Computed values

a slab model of the tetragonal HfO2 (112) surface (P42/nmc, free-standing, 8 cation layers) (orientation given for a 3.6 × 3.6 × 5.2 Å bulk cell, each surface carrying 1 adsorbed H2O per 36 Å²) was studied in r²SCAN+rVV10 (remark: not checked against measurements; it may have no barrier to the lower form; only metastable), where its abs. shear surface stress (along the 5.04 Å cell axis) equals 0.03 N/m.